amorphous Si₀.₆₃B₀.₃P₀.₀₇O₁.₈₈₅ by r²SCAN with HSE06's shift (remark: a learned potential made the glass) -> theoretical optical gap E_opt from Tauc extrapolation 8.201 eV, n (λ = 633 nm) 1.477